monoclinic Mg2SiGeO6 in Cm, monoclinic
functional: AM05
volume: 9.8 Å³/atom

monoclinic ZnCd3S3Se in Cm, monoclinic
functional: Stillinger-Weber (force field)
bulk modulus: 64 GPa

orthorhombic IrCu5Al6 in Pmmm, orthorhombic, neutral copper vacancy (V_Cu) (next to 8 Al), 24-atom host supercell, chemical potentials taken from the elemental phases
functional: DFT (PBEsol)
defect formation energy: 0.15 eV

tetragonal TiTaCo3Al3 in P-4m2, tetragonal, neutral aluminum on the titanium site (Al_Ti), 32-atom host supercell, chemical potentials taken from the elemental phases
functional: DFT (PBEsol)
defect formation energy: 0.03 eV

rhombohedral InGaAsSb in R3m, rhombohedral, (11-20) slab, 8.8-Å-thick slab
functional: DFT (PBEsol)
remark: doubtful: it includes the strain energy of another functional's geometry
surface energy: 0.55 J/m2

triclinic Hf3GeSi4O16 in P1, triclinic
functional: DFT (PBE)
remark: doubtful: it includes the strain energy of another functional's geometry
energy of formation: -2.79 eV/atom

Ba2HfSi2O8 in P4bm
functional: DFT (LDA)
volume: 14.6 Å³/atom

tetragonal CuZr2 in I4/mmm, tetragonal, (110) slab, 11.3-Å-thick slab
functional: EAM (force field)
surface energy: 1.27 J/m2

trigonal Ce2ZrO6 in P-3m1, trigonal, (10-10) slab, 6.6-Å-thick slab
functional: DFT (PBEsol)
electron affinity: 3.76 eV

rock-salt NaCl in Fm-3m, (110) surface, 4.0 Å film
functional: DFT (PBE)
ionization energy: 6.55 eV
lab value: NaCl (Fm-3m): ionisation energy 8.54 eV (photoelectric threshold)

trigonal MnTiAsSb in P3m1, trigonal, (11-20) slab, 5.6-Å-thick slab
functional: MACE-MPA-0 (machine-learned potential)
surface energy: 1.18 J/m2

Zr2Se3Te in Cm
functional: DFT (PBE)
remark: doubtful: it includes the strain energy of another functional's geometry
energy of formation: -1.22 eV/atom

monoclinic Y5Ru2 in C2/c, monoclinic, (001) slab, 7.1-Å-thick slab
functional: DFT (PBEsol)
density of states within about 0.2 eV of the Fermi level: 0.846 states/eV per atom

kalsilite (KAlSiO4) in P63, hexagonal
functional: HSE06@PBE
theoretical widest gap near the Fermi level: 6.324 eV
theoretical gap between filled and empty levels: 6.324 eV

triclinic Nb8As7P in P1, triclinic
functional: DFT (PBEsol)
remark: doubtful: it includes the strain energy of another functional's geometry
energy of formation: -0.75 eV/atom

LaCd, (110)-oriented film, thickness t ≈ 11 Å
functional: DFT (PBEsol)
density of states within about 0.2 eV of the Fermi level: 1.140 states/eV per atom